Computed values

According to r²SCAN, quasi-harmonic to first order, hexagonal Zr5ZnSn3 (P6_3/mcm) has a r2SCAN-calculated average linear thermal expansivity at T = 300 K of 9.0 ppm/K, a r2SCAN average linear TEC in the range 300–1000 K of 9.4 ppm/K, a Grüneisen γ (300 K, r²SCAN) of 1.61 and a r2SCAN thermal pressure coefficient at 300 K of 3.04 MPa/K.

At the r²SCAN level, HfTiO4 (I41/amd) shows a computed minimum direct band gap of 4.09 eV.